La-Ru-Cu compound La4RuCu (C2/c, No. 15) by DFT (r2SCAN) -> shortest La–Ru distance 2.78 angstrom, shortest La–Cu distance 3.12 angstrom
Nb-Mn-Co compound NbMn2Co3 (Cmmm, No. 65) by DFT (r2SCAN) -> shortest Nb–Co distance 2.51 angstrom, shortest Mn–Co distance 2.52 angstrom
potassium promethium dysprosium sulfide K3Pm2DyS6 (C2/m, No. 12) by r2SCAN+rVV10 -> shortest Dy–S distance 2.77 angstrom, shortest Pm–S distance 2.83 angstrom, shortest K–S distance 3.16 angstrom
beryllium gallium telluride BeGa2Te4 (I-4, No. 82) by r2SCAN+rVV10 -> shortest Be–Te distance 2.47 angstrom, shortest Ga–Te distance 2.63 angstrom
TiNiPdCu (I-4m2) by DFT (r2SCAN) -> shortest Ni–Cu distance 2.63 angstrom, shortest Ti–Ni distance 2.63 angstrom, shortest Ti–Pd distance 2.63 angstrom
Mg2Rh9Zn (P4/mmm) by DFT (r2SCAN) -> nearest-neighbour Rh–Rh distance 2.67 angstrom, shortest Rh–Zn distance 2.67 angstrom, shortest Mg–Rh distance 2.70 angstrom
Ni5AlSe8 (F-43m) by DFT (r2SCAN) -> shortest Ni–Se distance 2.35 angstrom, shortest Al–Se distance 2.39 angstrom
Rb2PtP2 (Cmcm) by r2SCAN+rVV10 -> nearest-neighbour P–P distance 2.18 angstrom, shortest Pt–P distance 2.40 angstrom, shortest Rb–Pt distance 3.38 angstrom, shortest Rb–P distance 3.40 angstrom
bismuth zinc cobalt oxide BiZnCoO5 (P2_1/c, No. 14) by r2SCAN+U -> shortest Co–O distance 1.83 angstrom, shortest Zn–O distance 1.94 angstrom, shortest Bi–O distance 2.09 angstrom
C22H28Cd2Cl2N4O6 (P-1, No. 2) by r2SCAN+rVV10 -> shortest H–O distance 1.00 angstrom, shortest N–H distance 1.03 angstrom, shortest H–C distance 1.08 angstrom, shortest C–O distance 1.26 angstrom, shortest N–C distance 1.32 angstrom, shortest N–Cd distance 2.26 angstrom
C12H18N4 (P2_1/c, No. 14) by r2SCAN+rVV10 -> shortest C–H distance 1.07 angstrom, shortest C–N distance 1.37 angstrom
potassium yttrium protactinium sulfide K4Y3PaS8 (R-3m, No. 166) by r2SCAN+rVV10 -> shortest Y–S distance 2.77 angstrom, shortest Pa–S distance 2.78 angstrom, shortest K–S distance 3.15 angstrom
Y6MgNi2 (Immm) by DFT (r2SCAN) -> nearest-neighbour Ni–Ni distance 2.36 angstrom, shortest Y–Ni distance 2.74 angstrom, shortest Y–Mg distance 3.08 angstrom
Rb-K-Tl-Pb compound RbKTl2Pb2 (P4mm, No. 99) by DFT (r2SCAN) -> shortest Tl–Pb distance 3.26 angstrom, shortest K–Tl distance 3.63 angstrom, shortest Rb–Tl distance 3.67 angstrom
Ca3Pd8Zn (R3m) by DFT (r2SCAN) -> nearest-neighbour Pd–Pd distance 2.64 angstrom, shortest Pd–Zn distance 2.83 angstrom, shortest Ca–Pd distance 3.01 angstrom
C7H2BrCl2N (P2_1/c, No. 14) by r2SCAN+rVV10 -> shortest C–H distance 1.08 angstrom, shortest C–N distance 1.16 angstrom, nearest-neighbour C–C distance 1.38 angstrom, shortest C–Cl distance 1.71 angstrom, shortest C–Br distance 1.88 angstrom
Ca-Pd-Au compound Ca2Pd2Au3 (C2/m, No. 12) by DFT (r2SCAN) -> shortest Pd–Au distance 2.71 angstrom, shortest Ca–Pd distance 2.85 angstrom
AgSeO4 (Pnma, No. 62) by DFT (r2SCAN) -> shortest Se–O distance 1.62 angstrom, shortest Ag–O distance 2.12 angstrom
SrRhSn2 (Cmcm) by DFT (r2SCAN) -> shortest Rh–Sn distance 2.74 angstrom, shortest Sr–Rh distance 3.19 angstrom
C15H12N10O2 (P-1, No. 2) by r2SCAN+rVV10 -> shortest H–O distance 0.97 angstrom, shortest H–N distance 1.04 angstrom, shortest C–H distance 1.08 angstrom, shortest C–O distance 1.23 angstrom, shortest C–N distance 1.32 angstrom
La-Y-Ag-Sn compound LaYAgSn (F-43m, No. 216) by DFT (r2SCAN) -> shortest La–Sn distance 3.29 angstrom, shortest Y–Ag distance 3.29 angstrom
V-W-Al compound V2WAl (Ama2, No. 40) by DFT (r2SCAN) -> nearest-neighbour V–V distance 2.40 angstrom, shortest V–W distance 2.43 angstrom, shortest V–Al distance 2.68 angstrom
calcium platinum germanide Ca2Pt6Ge3 (P-62m, No. 189) by DFT (r2SCAN) -> shortest Pt–Ge distance 2.41 angstrom, shortest Ca–Pt distance 3.00 angstrom
cesium strontium nickel fluoride Cs2SrNiF6 (Fm-3m, No. 225) by r2SCAN+U -> shortest Ni–F distance 2.04 angstrom, shortest Sr–F distance 2.41 angstrom, shortest Cs–F distance 3.15 angstrom